Computed values

According to rVV10+SOC, HfZr2ZnP (Cmc21) (remark: doubtful: it relaxed to a cell whose proportions differ from the given one's by over 8%) has a volume of 20.2 Å³ per atom.